Computed values

gaseous Co(CO)3 was studied in PBE0-D3(BJ), where its Co-C distance (centre to ligand) equals 1.806 Å, its intrinsic atomic orbital charge on the central Co equals 0.63 e and its Bader charge on the central Co equals 0.65 e. A Ge atom (in GeH3; bonded to 3 H, and to Si of the surface) of reacted GeH4 (split into GeH3 (on Si) and H (on Si)) on bare Si(100), with buckled dimers (p(2×2)) (coverage 0.85 per nm²) was studied in HSE06 ΔSCF on r²SCAN+rVV10 geometries (remark: not checked against measurements; a 3p hole stands in for the 3d one; other products may be lower), where its core-level Ge 3d5/2 binding-energy shift (relative to Ge bonded to 4 H in gaseous GeH4) equals -1.74 eV. gaseous SiCl3F was studied in PBE0-D3(BJ), where its Si-F distance equals 1.57 Å, its shortest Si-Cl distance equals 2.010 Å and its longest Si-Cl distance equals 2.02 Å. the gas-phase dissociation Zr(SH)⁻ (rearranged) → Zr + SH⁻ was studied in ωB97M-V//ωB97X-D3(BJ) (remark: not checked against measurements; spin-contaminated; an atom's spin-orbit lowering may be too small), where its dissociation energy at 0 K equals 3.81 eV. Within HSE06 on r²SCAN geometries, a Ga atom (bonded to 4 O; 3.38 Å from the defect) at an O vacancy holding two H (charge 0; as two H on metals; the missing O was bonded to 3 In; nearest metals In at 1.7 Å, In at 2.3 Å, In at 2.3 Å, In at 3.1 Å and In at 3.6 Å) in a-InGaZnO (In:Ga:Zn = 10:1:1) (remark: such values missed their lab check; a learned potential made the glass) is found to have a quadrupole coupling C_Q of ⁷¹Ga of -10.7 MHz. Within RPBE ΔSCF on r²SCAN+rVV10 geometries, a C atom (bonded to H, O and C, and to 2 Ru of the surface) of intact adsorbed butanal on clean (0001) surface of ruthenium (coverage 0.99 per nm²) (remark: not checked against measurements) is found to have a core-level C 1s binding-energy shift (relative to C bonded to H, O and C in gaseous butanal, after adding the adsorbate-free surface's work function) of -3.03 eV. The reaction Hf(OiPr)4 → Hf(OiPr)3* + OiPr* (Hf(OiPr)4 = tetraisopropoxohafnium) on clean TiN (100) facet (1.78 nm² cell, gas at 10 Pa) was studied in transition-state theory on optB88-vdW//r²SCAN+rVV10 (remark: r2SCAN+rVV10 missed its lab check on sticking probabilities; the product can fall back, so it assumes a further step that takes 1 s; with estimated vibrations), where its log10 of the net rate per site in s⁻¹, ignoring competing reactions (150 °C) equals -14.8, its log10 of the net rate per site in s⁻¹, ignoring competing reactions (250 °C) equals -12.1, its log10 of the net rate per site in s⁻¹, ignoring competing reactions (350 °C) equals -10.2 and its log10 of the net rate per site in s⁻¹, ignoring competing reactions (450 °C) equals -8.8. Trimethylaluminium adsorbed on a full inhibitor layer of (dimethylamino)trimethylsilane (bound by SiMe3(NMe2) + H* → SiC3H9* + C2H7N; 2.7 per nm²) on a-Al₂O₃ with an OH site density of 7.2 sites/nm² (1.11 nm² cell) was studied in transition-state theory on ωB97M-V//r²SCAN+rVV10 (remark: not checked against measurements; one patch of a glass that a learned potential made; the slab has a lower form; with estimated vibrations), where its Arrhenius activation energy of molecular desorption (250 °C) equals 1.00 eV, its log10 of the rate constant of molecular desorption in s⁻¹ (150 °C) equals 7.6, its log10 of the rate constant of molecular desorption in s⁻¹ (250 °C) equals 9.9 and its log10 of the rate constant of molecular desorption in s⁻¹ (350 °C) equals 11.5. interstitial O at the asymmetric 40.5° grain boundary (5 -14 3)/(-5 -13 6) (Σ23) in bcc Mo (site ranked 2 of 86 from the most stable by a learned potential, 0.66 solute atoms per nm²) was studied in DFT (r2SCAN), where its shortest O-Mo distance equals 2.09 Å, its Bader charge of the O solute equals -1.24 e and its Voronoi volume of the O solute equals 11.5 Å³. A Ga atom (neighbours O at 1.82, 1.84 and 1.87 Å; nearest metal Zn at 2.89 Å; 1.75 Å from the defect) with the most spin in its sphere at an O vacancy holding one H (charge 0; as H on metal; the missing O was bonded to 1 Ga and 2 Zn; nearest metals Ga at 1.7 Å, Zn at 1.8 Å, Zn at 1.8 Å, In at 3.1 Å and Zn at 3.5 Å) in InGaZnO₄ (amorphous, low density, 5.24 g/cm³) was studied in HSE06 on r²SCAN geometries (remark: not checked against measurements; a learned potential made the glass; it may ionize in a larger cell; this method's Ga and In couplings were 30 to 70% too small in two measured radicals; the isotropic part lacks core polarization; this form is never the stable one in HSE06), where its isotropic ⁶⁹Ga hyperfine coupling equals 1183 MHz, its principal ⁶⁹Ga hyperfine value (smallest in size) equals 1127 MHz, its principal ⁶⁹Ga hyperfine value (middle in size) equals 1129 MHz and its principal ⁶⁹Ga hyperfine value (largest in size) equals 1294 MHz. Within r²SCAN+rVV10, non-polar orthorhombic (Pbcn) Hf0.5Zr0.5O2 with W on 6.25% of the cation sites and compensating vacancies on 3.12% of the cation sites (stress-free, one quasi-random Zr15Hf14W2O64 cell) (remark: not checked against measurements) is found to have an energy relative to the polar Pca21 phase of 68.0 meV per formula unit. Li migration by the vacancy mechanism in RuAl (Pm-3m) (on Al's site, paired with a vacancy of Al) was studied in optB86b-vdW on r²SCAN geometries (remark: not checked against measurements; a structure wasn't relaxed in its final electronic state; an upper bound; activation energies built on it missed their lab check), where its migration barrier (in all three dimensions) equals 3.08 eV and its top of the highest hop in which the guest moves (above the lowest guest-vacancy pair) equals 2.70 eV. AlH(CH3)Br adsorbed on Al-terminated γ-TiAl(110) was studied in detailed balance with unit sticking on rev-vdW-DF2 (remark: this method missed its lab check on binding energies; some starts fell apart, so it may be short-lived), where its log10 of the desorption rate constant in s⁻¹ (200 °C) equals -1.1, its log10 of the desorption rate constant in s⁻¹ (300 °C) equals 2.1 and its log10 of the desorption rate constant in s⁻¹ (400 °C) equals 4.4. Within DFT (r2SCAN), an O atom (bonded to 1 In and 3 Zn; 2.52 Å from the defect) at an O vacancy (charge 0; the missing O was bonded to 2 In and 2 Zn; nearest metals Zn at 1.7 Å, In at 1.8 Å, In at 2.5 Å, Zn at 2.6 Å and Zn at 3.5 Å) in a-InGaZnO (In:Ga:Zn = 1:1:2) (remark: not checked against measurements; a learned potential made the glass; with the core hole its sign may differ) is found to have an initial-state O 1s binding-energy shift (relative to its element's mean in the defect-free film) of 0.16 eV and an initial-state O 1s binding-energy shift (relative to the same atom without the defect) of 0.33 eV. Within r²SCAN+rVV10//rev-vdW-DF2, the reaction Al(C2H5)2(acac)* → Al(C2H5)2* + acac* on Al-terminated θ-CuAl2(001) (acac: acetylacetonate) (remark: this method puts whole depositions too far uphill; the surface itself rearranges) is found to have a reaction energy (each species adsorbed separately) of 0.33 eV. Within r²SCAN+rVV10, Hf₀.₅Zr₀.₅O₂:Sr (Pca2₁, 3.12% cation-site substitution, 1.56% of O sites vacant for charge balance) ((001) film at -3% biaxial strain, one quasi-random Zr16Hf15SrO63 cell) is found to have a density of 8.371 g/cm³ and an effective polar phonon frequency of 327 cm-1.